DFT results

Crystal  Symmetry  Method  Volume per atom [Å³ per atom]
Be3Zn4Si3O13  P-43n, cubic  r2SCAN  10.8